Computed values

We ran r²SCAN+D4 on LaHI2 (P63/mmc) and found that its magnetization M is 0.00 μB/atom. When Hg2SnF6 (P-1, no. 2) is calculated with DFT-HSE06, the calculated minimum direct energy gap is 3.81 eV. When Li2ZnMo2N4 (R-3m) is calculated with DFT-r2SCAN, the theoretical density is 6.56 g cm⁻³, the energy above the lowest-energy combination of other phases is 9 meV per atom and the atomization energy per atom is 4.51 eV atom⁻¹. We ran r²SCAN+rVV10 on BaGeF6 (R-3m, no. 166) (remark: without LO-TO splitting) and found that its highest phonon wavenumber at q = 0 (without LO–TO splitting) is 633 1/cm. When CaCl2 (Fm-3m, no. 225) is calculated with DFT-HSE06, the calculated minimum direct energy gap is 6.27 eV. As measured, CaCl2 (Pnnm) has a band gap of 10.5 eV (single crystal, XPS and quantum yield). When NaCe2N3 (Immm) is calculated with DFT-HSE06, the calculated energy band gap is 2.25 eV. When CsOH (R3m, no. 160) is calculated with DFT-r2SCAN, the magnetization M is 0.00 μB/atom. When KTaN2 (I-42d, no. 122) (temperature: 300, bands: hse06, carriers: holes, doping: 19) is calculated with AMSET (r²SCAN's bands fitted to HSE06's, with spin-orbit coupling), the AMSET-calculated hole mobility μ_h at 300 K is 17 cm2/V·s, the AMSET-calculated p-type mobility at 300 K along the axis with the second-highest mobility is 19 cm2/V·s, the POP share of the total hole scattering rate at 300 K (pure crystal) is 93 %, the inverse hole lifetime due to polar phonons in the impurity-free crystal at 300 K is 90.1 per ps, the hole mobility at p = 10¹⁹ cm⁻³ and 300 K (AMSET) is 19 cm2/V·s and the σ (p = 10¹⁹ cm⁻³, 300 K, AMSET) is 30 S/cm.